Cs2Ag2La2BrCl9 in C2 was studied in r²SCAN+rVV10, where its volume equals 28.2 Å³/atom. Within HSE06, HoLuS₃ in R3, no. 146 (remark: 4f levels left out) is found to have a calculated band gap of 3.05 eV. KHoO₂ in R3̄m, no. 166 was studied in r2SCAN (remark: 4f moments left out), where its net magnetic moment equals 0.00 μB/atom. SrBeN3 in P4/mbm was studied in PBE, where its volume equals 13.5 Å³/atom.